First-principles data

1. wet-etch step in which HF, with H3O⁺ present, breaks the Si-Si bond of SiH(OH)-Si on an edge of a ten-atom silicon cluster terminated by H (cluster model of the (100) Si face), in aqueous solution, reactants plus 3 explicit H2O, preformed etchant complex conc. 1 M, associative mechanism: B3LYP-D4/C-PCM (remark: this method missed its lab check) ΔG(lower → upper point) at T = 25 °C using the barrier-determining pair from ωB97M-V 117.1 kJ/mol
2. wet-chemical oxidation of the Si-Si bond in the silicon model cluster SiH3-SiH3 by aqueous Cl2, one-step oxidation, [etchant] = 1 M, 3 extra explicit H2O: B3LYP-D4/C-PCM (remark: this method missed its lab check) ΔG(lower → upper point) at T = 25 °C using the barrier-determining pair from ωB97M-V 91.4 kJ/mol
3. the aqueous cleavage of the Al-P bond of AlCl2(H2O)-PH2 (a cluster model of AlP) by HCl, 3 further explicit waters, etchant at 1 mol/L, its parts already together, a path on which the metal first binds the new group: B3LYP-D4/C-PCM (remark: this method missed its lab check; the metal has fewer neighbors than in many solids, so may react far more easily than its film; the metal may hold too few waters; ωB97M-V's barriers on metals are below measured ones) ΔG(lower → upper point) at T = 25 °C using the barrier-determining pair from ωB97M-V 48.3 kJ/mol
4. B(NH2)2–NHB(NH2)2 cluster model of boron nitride with its B–N bond cleaved by HF in aqueous solution, microsolvated by 3 extra waters, 1 mol/L etchant, associative route: B3LYP-D4/C-PCM (remark: this method missed its lab check; probably overstates the barrier, as another protonated group would leave first) ΔG(lower → upper point) at T = 25 °C using the barrier-determining pair from ωB97M-V 31.9 kJ/mol
5. oxidation of the Ge–Ge bond in the Ge model cluster GeH2(GeH3)-GeH3 by aqueous H2O2, with 1 more explicit water and 1 M etchant, oxidation in one step: B3LYP-D4/C-PCM (remark: this method missed its lab check; ωB97M-V's barriers for Ge and SiGe are far above those from measured etch rates) ΔG(lower → upper point) at T = 25 °C using the barrier-determining pair from ωB97M-V 173.9 kJ/mol
6. the aqueous cleavage of the Si-O bond of Si(CH3)(OH)2-OSiH3 (a cluster model of a low-k organosilicate) by HF2⁻, no further explicit waters, etchant at 1 mol/L, associative path: B3LYP-D4/C-PCM (remark: this method missed its lab check; with so few waters the barrier may be far off) ΔG(lower → upper point) at T = 25 °C using the barrier-determining pair from ωB97M-V 58.7 kJ/mol
7. the aqueous cleavage of the Si-Si bond of Si(OH)3-Si(GeH3)3 (a cluster model of SiGe) by F⁻, 3 further explicit waters, etchant at 1 mol/L, associative path: B3LYP-D4/C-PCM (remark: this method missed its lab check) ΔG(lower → upper point) at T = 25 °C using the barrier-determining pair from ωB97M-V 56.2 kJ/mol
8. oxidation of the Si–Ge bond in the SiGe cluster model Si(GeH3)(OH)F-GeH3 by HO2⁻ in water, 3 additional explicit water molecules, 1 M etchant, stepwise oxidation: B3LYP-D4/C-PCM (remark: this method missed its lab check; ωB97M-V's barriers for Ge and SiGe are far above those from measured etch rates) ΔG(lower → upper point) at T = 25 °C using the barrier-determining pair from ωB97M-V 30.5 kJ/mol